According to DFT-PBEsol, triclinic Al9Ag2Cu4 [P-1] has a volume of 14.7 Å³ per atom.
At the DFT (r2SCAN) level, cubic PtTaSi [F-43m] shows a density of states within about 0.2 eV of the Fermi level of 1.198 states/eV per atom, a mean Fermi velocity of 2.662 10⁵ m/s and an energy relative to the Pnma structure of 386.9 meV/atom.
At the AM05 level, monoclinic CaOF [C2/m] shows a calculated smallest direct gap of 3.882 eV.
At the DD-RSH-CAM level, BiBr2I [C2/m] shows a calculated smallest direct gap of 3.868 eV.
At the DFT (r2SCAN) level, rhombohedral In4BN2As3 [R3m] shows a density of states within about 0.2 eV of the Fermi level of 0.136 states/eV per atom.
At the DD-RSH-CAM level, triclinic C10H16N2O2 [P-1] (at 1 GPa) shows a calculated band gap of 5.95 eV.
According to rev-vdW-DF2, tetragonal carbon diselenide [P4_2/mnm] has a calculated band gap of 2.23 eV.
At the PBEsol+DMFT level, orthorhombic Ni2CoFe [Imm2] shows a largest lasting moment of a d shell in the paramagnet of 2.059 μB and a largest instantaneous moment of a d shell of 2.490 μB.
According to SCAN0, monoclinic ordered Mg0.25Hg0.75S [C2/m] has a calculated smallest direct gap of 2.555 eV.
At the DFT (r2SCAN) level, Ag3HfF7 [Cm] (-1.2% uniaxial strain along [100]) shows an electron effective mass of 0.66 electron masses.
At the hybrid DFT (HSE06) level, tetragonal Zn2Pb3S5 [I-4m2] shows an onset of strong absorption (10 per μm) of 2.531 eV, a reflectance at 589 nm of 27.45 %, a refractive index at 589 nm of 3.192, an extinction coefficient at 589 nm of 0.160, a refractive index at 193 nm of 1.677 and an extinction coefficient at 193 nm of 2.183.
According to MACE-MPA-0 (machine-learned potential), HfTa2Si2 [P4/mbm] has an elastic constant C44 of 148.1 GPa, a Poisson's ratio (Hill average) of 0.240, a longitudinal speed of sound in a polycrystal of 5.252 km/s, a transverse speed of sound in a polycrystal of 3.071 km/s and an elastic Debye temperature of 400.9 K.
At the HISS level, LaFeO3 [Imma] (remark: doubtful: it includes the strain energy of another functional's geometry) shows an energy relative to the P4/mbm structure of -31.05 meV/atom.
At the DFT (r2SCAN) level, Mn2GeAl [P4/mmm] (remark: doubtful: it includes the strain energy of another functional's geometry) shows a formation energy of 0.06 eV per atom.
At the DFT-PBEsol level, trigonal SnB2O3F2 [P31m] (remark: without LO-TO splitting) shows a highest zone-center phonon of 990 cm⁻¹.
At the HISS level, tetragonal Pd3AuY2 [P4mm] (+1% uniaxial strain along [100]) (remark: doubtful) shows a density of states within about 0.2 eV of the Fermi level of 0.300 states/eV per atom.
At the DFT (r2SCAN) level, tetragonal WCrZr [P-4m2] shows a volume of 16.8 Å³ per atom.
According to DFT (r2SCAN), tetragonal Bi2Ba4S [I4/mmm] has a formation energy of -1.45 eV per atom.
According to PET-OMAD-S+D3(BJ) (machine-learned potential), monoclinic C2H9N11O8 [C2/c] (at 2 GPa) (remark: without LO-TO splitting) has a highest zone-center phonon of 3466 cm⁻¹.
According to DFT-PBEsol, triclinic Y2SrBaO5 [P-1] (+1.5% biaxial strain in the (001) plane) has an energy relative to the unstrained cell of 3.274 meV/atom and a mean in-plane stress, positive in tension of 2.179 GPa.
According to AM05, hexagonal SrBa2Cl6 [P-62m] (remark: doubtful: it includes the strain energy of another functional's geometry) has a formation energy of -2.49 eV per atom.
At the vdW-DF-cx level, SrAg2F8 [I422] shows a volume of 15.8 Å³ per atom.
At the DFT (r2SCAN) level, orthorhombic ZnPdLa [Pnma] (-1% uniaxial strain along [001]) shows a density of states within about 0.4 eV of the Fermi level of 0.640 states/eV per atom, an energy relative to the unstrained cell of 0.407 meV/atom and a uniaxial stress, positive in tension of -0.309 GPa.
According to DFT-PBEsol, rhombohedral Cu2PdMg4 [R-3m] has a formation energy of -0.21 eV per atom.